Simulation summary

DFT (PBEsol) gives Sr2CaBN3 (P4/mmm, no. 123) (remark: doubtful: two programs disagree under PBEsol) a frequency of the lowest Γ-point optical mode (negative values denote imaginary frequencies) of 30.54 cm⁻¹.
DFT (r2SCAN) gives ordered Hf0.75Zr0.25O2 (I-42m, no. 121) a mean phonon thermal conductivity κph at a temperature of 300 K of 3.360 W/(m K), a 300 K lattice thermal conductivity (LTC) transverse to the c axis of 3.517 W/(m K), a c-axis lattice thermal conductivity at 300 K of 3.046 W/(m K) and an average lattice thermal conductivity of the isotopically pure crystal at 300 K of 3.363 W/(m K).
DFT (PBEsol) predicts that TaNb3AsBi3 (Pmm2) (-1.2% uniaxial strain along [010]) has an average volume per atom of 21.1 Å³ per atom.
PET-OMat-S (machine-learned potential) predicts that Na2MnSnS4 (I-4, no. 82) ((001) plane strained biaxially by +3%, remaining dimensions unchanged) has a highest phonon frequency at q = 0 for the cell used in the calculation of 335.4 cm⁻¹, an elastic strain energy of 10.91 meV atom⁻¹ and an avg. in-plane stress (+ = tension) of 2.070 GPa.